Calculated properties

| formula | symmetry | functional | remark | net magnetic moment [μB/atom] |
|---|---|---|---|---|
| As3Fe2NaZn2 | P2/c | DFT (r2SCAN) | - | 0.00 |
| F6KMoV | Ima2 | r²SCAN+U | the magnetic order is undecided | 0.33 |
| BrCl2PbTl | Cmcm | r²SCAN+rVV10 | - | 0.00 |
| Co2Fe3La2Ni12 | R-3m | DFT (r2SCAN) | - | 0.95 |
| MnO2 (manganese dioxide) | P-3m1 | r²SCAN+U | - | 0.50 |
| MnO4Te | P21/c | PBE+U | - | 0.00 |
| O4ThZr | P4/mmm | DFT (r2SCAN) | - | 0.00 |
| Ag5CrCl8 | Cmmm | r²SCAN+U | the magnetic order is undecided | 0.00 |
| scheelite-type strontium molybdate | I41/a | r²SCAN+rVV10 | - | 0.00 |
| KMn4AsSe3 | Cmcm | DFT (r2SCAN) | - | 0.00 |
| CuMn | P4/nmm | r²SCAN+rVV10 | - | 0.00 |
| AgRbSe | Cmcm | r²SCAN+rVV10 | - | 0.00 |